Computed values

Task: estimate the HSE06 result for Ba₂CuP₂O₈ (space group C2/m) (remark: not the ground state).
Answer: net spin moment 0.08 μ_B/atom